Computed values

Calculations on BaRu2BGe2 (P4/mmm) with DFT-r2SCAN yield a formation enthalpy of -0.45 eV atom⁻¹.
With DFT-PBEsol, we obtain for La2B2O4SeS (Cm) (remark: without LO-TO splitting) a highest optical phonon frequency at Γ of 1456 1/cm.